Computed values

PET-OMAD-S+D3(BJ) (machine-learned potential) predicts that Bi2SbTe3 (P3m1) (-2% biaxial strain in the (0001) plane) has a volume of 30.4 Å^3/atom.
rVV10 predicts that CdGe2Cl6 (#164) has a bulk elastic modulus of 23 GPa.